(10-11)-oriented rhombohedral Mg₄YCu₂ surface in R-3m, film 12.2 angstroms in thickness by DFT (PBEsol) -> work function φ 3.67 eV
cubic GdV₄Mn₃O₁₂ in Im-3 by HISS -> largest local spin magnetic moment μ_spin 7.011 μB
(001)-oriented monoclinic Ni₈Ga₂Sb surface in C2/m, film 5.5 angstroms in thickness by HSE06 hybrid DFT (remark: doubtful: it includes the strain energy of another functional's geometry) -> surface energy σ 1.96 J m⁻²
(11-20)-oriented rhombohedral CdAl₄As₄Se surface in R3m, film 8.1 angstroms in thickness by r2SCAN meta-GGA -> electron affinity χ 3.95 eV
WPd12In3 in P4/mmm, neutral Pd vacancy (site 4 of 5), 32-atom cell, from the pure elements by rVV10 (remark: doubtful: it includes the strain energy of another functional's geometry) -> formation energy 1.40 eV
tetragonal Ti₄Zr₂Co₅Rh in I4/mmm by r2SCAN meta-GGA (remark: doubtful: it includes the strain energy of another functional's geometry) -> formation energy -0.36 eV per atom
(110)-oriented cubic TaPtCuZn surface in F-43m, film 13.0 angstroms in thickness by DFT (PBEsol) -> work function φ 4.72 eV
cubic Ba₂CoReO₆ in Fm-3m, Nb_Re, sublattice concentration 1/4 by r2SCAN+rVV10 (remark: not the ground state) -> total spin magnetic moment of the cell 10 μB, largest local spin magnetic moment μ_spin 2.599 μB
rhombohedral In₃Ga₄P₃As₄ in R3m, Cd_In (next to 4 As), sublattice concentration 1/9 by r2SCAN meta-GGA -> a-axis lattice constant 4.057 Å, c lattice constant 70.61 Å, mean dopant–neighbour distance over the 4 closest atoms 2.575 Å, change in cell volume per atom -0.288 %
cubic UNi₄Zn in F-43m, Al_Ni, sublattice concentration 1/16 by r2SCAN meta-GGA -> energy of substitution -0.10 eV
NbNiTe5 in P21/m by rVV10 -> DOS near E_F (about ±0.4 eV) 0.393 states/eV per atom
delafossite copper(I) aluminate in R-3m, Tl_Al, sublattice concentration 1/16 by DFT (PBEsol) -> energy of substitution 7.78 eV